DFT results

When In3Al3P5Sb in P3m1, trigonal is calculated with GGA-PBEsol (remark: without LO-TO splitting), the top optical phonon is 432 cm-1.
We ran PET-OMAD-S+D3(BJ) (machine-learned potential) on K2AuAs in Cmcm, orthorhombic (remark: without LO-TO splitting) and found that its top optical phonon is 225 cm-1.
We ran r²SCAN on Mg3BN3 in P4/mmm, tetragonal (+1.2% [110]/[001] shear strain) (remark: without LO-TO splitting) and found that its top optical phonon is 1777 cm-1.
We ran vdW-DF3-opt2 on HfNbF6 in Fm-3m, cubic (remark: doubtful: a missing or small moment may come from starting with too little spin, or none; without LO-TO splitting) and found that its top optical phonon is 535 cm-1.
We ran PET-OMat-S (machine-learned potential) on SnZrSe4 in I-4, tetragonal (remark: without LO-TO splitting) and found that its top optical phonon is 255 cm-1.
When SnGeO4 in Pmmm, orthorhombic (+3% uniaxial strain parallel to [100]) is calculated with HSE (remark: without LO-TO splitting), the top optical phonon is 870 cm-1.
When BeHgZn2Te4 in P-4m2, tetragonal is calculated with GGA-PBEsol (remark: without LO-TO splitting), the top optical phonon is 447 cm-1.
When unstrained GaSe (γ, R3m) is measured, the highest zone-centre phonon is 307.4 cm⁻¹ (single crystal, 298 K, A1 mode, Raman scattering). When γ-GaSe in R3m, rhombohedral ([11-20] axis strained by +1.6%, remaining dimensions unchanged) is calculated with r²SCAN+D3(BJ) (remark: without LO-TO splitting), the top optical phonon is 307 cm-1.